Computed values

When a neutral Si-on-Co antisite in NiCo2Si6 (space group I4/mmm) (45-atom supercell) is calculated with DFT-LDA, the electronic DOS in a window of about ±0.4 eV centered on the Fermi energy is 0.233 states/eV per atom. We ran DFT (PBEsol) on a neutral Au monovacancy in AuTh (space group Cmcm) (24-atom supercell at +1.5% (001) epitaxial strain) and found that its electronic DOS in a window of about ±0.4 eV centered on the Fermi energy is 1.078 states/eV per atom. When MoNbGe4 (space group Pmc21) is calculated with DFT (PBEsol), the electronic DOS in a window of about ±0.4 eV centered on the Fermi energy is 0.369 states/eV per atom. When a neutral Ge monovacancy (5-fold site) in RhLaGe3 (space group Fmm2) (25-atom supercell, +1.2% in-plane biaxial strain, (110)-oriented in the ordered crystal's frame) is calculated with r2SCAN meta-GGA, the electronic DOS in a window of about ±0.4 eV centered on the Fermi energy is 0.325 states/eV per atom. We ran DFT (PBE) on GeCSi6 (space group Pm) and found that its electronic DOS in a window of about ±0.4 eV centered on the Fermi energy is 0.095 states/eV per atom. When Ge substituting for As in InAlAsSb (space group R3m) (1 in 7) is calculated with DFT (PBE), the electronic DOS in a window of about ±0.4 eV centered on the Fermi energy is 0.132 states/eV per atom. We ran r2SCAN meta-GGA on Mo3NbS8 (space group Imm2) (remark: doubtful) and found that its electronic DOS in a window of about ±0.4 eV centered on the Fermi energy is 0.228 states/eV per atom. When PbCd3S2Se2 (space group I4/mmm) is calculated with DFT (PBEsol), the electronic DOS in a window of about ±0.4 eV centered on the Fermi energy is 0.113 states/eV per atom, the isotropic shear modulus μ (Hill approximation) is 31.80 GPa, the Hill-averaged Young's modulus is 82.83 GPa, the max. Γ phonon freq. (computed cell) is 191.6 cm⁻¹, the isotropic Poisson ratio (VRH) is 0.302 and the longitudinal sound velocity vl (polycrystalline) is 3.987 km s⁻¹. When ordered Si0.5Ge0.1Sn0.4 (space group R3m) is calculated with r2SCAN meta-GGA, the electronic DOS in a window of about ±0.4 eV centered on the Fermi energy is 0.033 states/eV per atom. When NbTiHf2N4 (space group Pmmm) is calculated with DFT (PBEsol), the electronic DOS in a window of about ±0.4 eV centered on the Fermi energy is 0.398 states/eV per atom. We ran r2SCAN meta-GGA on V5Si3 (space group P63/mcm) and found that its electronic DOS in a window of about ±0.4 eV centered on the Fermi energy is 0.705 states/eV per atom, its near-EF spin polarization is 8.84 % and its maximum local spin moment is 0.728 μ_B. When an Au atom occupying an Al lattice site in Al3Ta (space group Pm-3m) (site fraction 1/24) is calculated with AM05, the electronic DOS in a window of about ±0.4 eV centered on the Fermi energy is 0.562 states/eV per atom. We ran r²SCAN+rVV10 on a Cu atom occupying a Ni lattice site in CrB-type NiB (Cu doping level: 25%) and found that its electronic DOS in a window of about ±0.4 eV centered on the Fermi energy is 0.336 states/eV per atom. When ordered Ga0.25Al0.75As (space group C2/m) (at a (11-20) biaxial strain of -1.2%) is calculated with DFT-LDA, the electronic DOS in a window of about ±0.4 eV centered on the Fermi energy is 0.300 states/eV per atom. When Hg substituting for Al (next to 3 Al) in La2Al3In (space group Pmm2) (1 in 12) is calculated with DFT (PBE), the electronic DOS in a window of about ±0.4 eV centered on the Fermi energy is 0.572 states/eV per atom. When a Sr atom occupying a La lattice site in Pt5La (space group P6/mmm) (site fraction 1/6) is calculated with r2SCAN meta-GGA, the electronic DOS in a window of about ±0.4 eV centered on the Fermi energy is 0.591 states/eV per atom. We ran DFT (PBE) on an Al atom occupying a Pb lattice site in antifluorite PbMg2 (Al doping level: 6.25%) (remark: doubtful) and found that its electronic DOS in a window of about ±0.4 eV centered on the Fermi energy is 0.167 states/eV per atom. We ran r2SCAN meta-GGA on a neutral Al vacancy in YPdAl (space group P31m) (27-atom cell) and found that its electronic DOS in a window of about ±0.4 eV centered on the Fermi energy is 0.621 states/eV per atom. We ran r²SCAN+SOC on Al6Cu5Ir (space group Pmmm) and found that its electronic DOS in a window of about ±0.4 eV centered on the Fermi energy is 0.219 states/eV per atom. We ran DFT (PBE) on a Sn atom occupying a Bi lattice site in NiAs-type BiPt (space group P63/mmc) (Sn doping level: 12.5%) and found that its electronic DOS in a window of about ±0.4 eV centered on the Fermi energy is 0.481 states/eV per atom. When ZnAl15Th8 (space group R-3m) is calculated with DFT (PBEsol), the electronic DOS in a window of about ±0.4 eV centered on the Fermi energy is 0.843 states/eV per atom. We ran r2SCAN meta-GGA on a neutral Ta monovacancy in MoTaN2 (space group P63/mmc) (32-atom supercell) and found that its electronic DOS in a window of about ±0.4 eV centered on the Fermi energy is 0.316 states/eV per atom. When a neutral As monovacancy in Mg3Li2As2S (space group P4/mmm) (32-atom supercell) is calculated with DFT (PBE), the electronic DOS in a window of about ±0.4 eV centered on the Fermi energy is 0.159 states/eV per atom. When a Ge atom occupying a Si lattice site (5-fold site) in AuSrSi3 (space group I4mm) (site fraction 1/15) is calculated with r2SCAN meta-GGA, the electronic DOS in a window of about ±0.4 eV centered on the Fermi energy is 0.249 states/eV per atom.